crystal; system; theory; result
third intermediate in the aqueous oxidation of the Ge-Si bond of Ge(SiH3)(OH)2-SiH3 (a cluster model of SiGe) by H2O2; "no further explicit waters, etchant at 1 mol/L, multistep oxidation; at this point: with the bond broken and nothing in its place"; B3LYP-D4/C-PCM; Ge–Si distance to the leaving group 5.171 Å
intermediate in the aqueous oxidation of the Ge-Si bond of GeH2(OH)-SiH3 (a cluster model of SiGe) by H2O2 with NH3; "3 further explicit waters, etchant at 1 mol/L, its parts already together, multistep oxidation; at this point: with the bond whole"; B3LYP-D4/C-PCM; Ge–Si distance to the leaving group 2.402 Å
intermediate in the aqueous oxidation of the Ge-Si bond of Ge(OH)-Si at a corner of a ten-atom cage cut from silicon and capped with H, as on a (111) face, with Si elsewhere (a cluster model of SiGe) by peracetic acid; "3 further explicit waters, etchant at 1 mol/L, multistep oxidation; at this point: with the bond whole"; B3LYP-D4/C-PCM; Ge–Si distance to the leaving group 2.408 Å
the second transition state in the aqueous cleavage of the Ge-Si bond of Ge(SiH3)3-SiH3 (a cluster model of SiGe) by NH2O⁻; "3 further explicit waters, etchant at 1 mol/L, direct path with no adduct; at this point: Ge-O forms and H transfer"; B3LYP-D4/C-PCM; "Ge–Si distance to the leaving group 4.643 Å; modulus of the imaginary frequency ωi 1178 cm^-1; forming Ge–O bond distance 2.563 Å; angle between the forming bond and the leaving-group bond 39 degrees"